TPSS run on hexagonal YNi6P4 in No. 187 finished: D(E) averaged from about 0.4 eV below to about 0.4 eV above EF = 0.520 states/eV per atom
GGA-PBEsol run on monoclinic AlGa2P2Sb in No. 8 (remark: doubtful) finished: mean electronic dielectric constant ε∞ = 11.82, polarization-averaged long-wavelength refractive index = 3.438
HISS+SOC run on trigonal TiMo3Si2C6 in No. 156, -0.75% uniaxial strain along [0001] finished: D(E) averaged from about 0.4 eV below to about 0.4 eV above EF = 0.278 states/eV per atom, strain energy = 0.714 meV atom⁻¹, uniaxial normal stress (compression negative) = -2.729 GPa
PET-OMAD-S (machine-learned potential) run on tetragonal Zr2N2S in No. 139 finished: E_f = -1.63 eV per atom